rhombohedral Li2NbO6Sb [R-3, #148] by DFT-LDA → electron effective mass 0.76 m_0
tetragonal MgO2Sn [P4mm, #99], at a pressure of 2 GPa by r2SCAN+D3(BJ) → electron effective mass 1.15 m_0
Li4Cl3Br [Cmmm] by revPBE → electron effective mass 0.45 m_0
monoclinic BiSbSe3 [Cc, #9] by GGA-PBEsol (remark: doubtful: the gap is so narrow that the bands may be inverted) → electron effective mass 0.51 m_0
trigonal ordered In0.5Al0.5N [P3m1, #156] by GGA-PBEsol → electron effective mass 0.13 m_0
LuAlSi2O7 [C2/c] by GGA-PBEsol → electron effective mass 0.43 m_0
orthorhombic CdMg2O3 [Immm, #71], (001) biaxial strain, ε = -3% by optB88-vdW → electron effective mass 0.27 m_0
tetragonal Ba2O9PbZr3 [P4/mmm, #123], at a pressure of 5 GPa by LAK (remark: doubtful) → electron effective mass 0.91 m_0